We ran DFT-r2SCAN on Na_i at the Si-terminated core of the 30° Shockley partial of a basal-plane dislocation in silicon carbide (P6_3mc, #186) (4H polytype, Burgers vector 1/3⟨1-100⟩, line along ⟨11-20⟩, glide plane (0001), core structure: glide set, with its core atoms paired along the line, one defect per 12.3 Å of line) (remark: this method missed its lab check in Si) and found that its binding energy to the dislocation (positive if they attract, charge +1) is 2.63 eV.
When Zn dopant on the Ge lattice site at the Shockley partial with 90° between its line and Burgers vector in germanium (Fd-3m, #227) (Burgers vector 1/6⟨112⟩, line along ⟨110⟩, glide plane (111), core structure: glide set, with the double-period reconstruction, one defect per 16.1 Å of line) is calculated with DFT-r2SCAN (remark: this method missed its lab check in Si), the binding energy to the dislocation (positive if they attract, charge -2) is 0.49 eV.
When Cr replacing Ga at an edge-type threading dislocation with an a-type Burgers vector in gallium nitride (P6_3mc, #186) (Burgers vector 1/3⟨11-20⟩, line along [0001], glide plane (1-100), core structure: 5/7 ring, one defect per 10.4 Å of line) is calculated with dielectric-dependent r2SCAN hybrid on r2SCAN geometries (remark: the same calculation in r2SCAN missed its lab check in Si), the binding energy to the dislocation (positive if they attract, Fermi level 51% of the way up the gap, charge 0 at the core and +1 in the bulk) is 0.69 eV.
We ran DFT-r2SCAN on interstitial B at the 30° Shockley partial in Si (Fd-3m) (Burgers vector 1/6⟨112⟩, line along ⟨110⟩, glide plane (111), core structure: glide set, with its core atoms paired along the line, one defect per 15.4 Å of line) (remark: this method missed its lab check) and found that its binding energy to the dislocation (positive if they attract, Fermi level at mid-gap, charge 0 at the core and +1 in the bulk) is 1.06 eV, its binding energy to the dislocation (positive if they attract, charge +1) is 0.88 eV, its binding energy to the dislocation (positive if they attract, charge 0) is 1.37 eV and its binding energy to the dislocation (positive if they attract, charge -1) is 1.51 eV.
When interstitial fluorine atom at the 1/2⟨111⟩ edge dislocation in tungsten (Im-3m, #229) (Burgers vector 1/2⟨111⟩, line along ⟨112⟩, glide plane (110), one defect per 7.7 Å of line) is calculated with r2SCAN on PBEsol geometries (remark: this method missed its lab check), the binding energy to the dislocation (positive if they attract) is 3.92 eV.
We ran DFT-r2SCAN on Ga_P at the perfect screw dislocation in indium phosphide (F-43m, #216) (Burgers vector 1/2⟨110⟩, line along ⟨110⟩, core structure: glide set, reconstructed with a double period, one defect per 16.7 Å of line) (remark: this method missed its lab check in Si) and found that its binding energy to the dislocation (positive if they attract, charge 0) is 1.71 eV and its binding energy to the dislocation (positive if they attract, charge -1) is 1.39 eV.
We ran HSE06 on r2SCAN geometries on interstitial Cu at the As core of the 30° Shockley partial in GaAs (F-43m) (Burgers vector 1/6⟨112⟩, line along ⟨110⟩, glide plane (111), core structure: glide set, with its core atoms paired along the line, one defect per 16.0 Å of line) (remark: the same calculation in r2SCAN missed its lab check in Si; includes the potential of a charged line, which depends on the cell) and found that its binding energy to the dislocation (positive if they attract, Fermi level 0.12 eV above the valence band) is 0.04 eV and its binding energy to the dislocation (positive if they attract, Fermi level 0.93 eV above the valence band) is 1.63 eV.
We ran DFT-PBEsol on Sn_Ir at the 1/2⟨110⟩ edge dislocation in iridium (Fm-3m, #225) (Burgers vector 1/2⟨110⟩, line along ⟨112⟩, glide plane (111), one defect per 9.4 Å of line) (remark: the same calculation in r2SCAN missed its lab check in other metals) and found that its binding energy to the dislocation (positive if they attract) is 1.35 eV.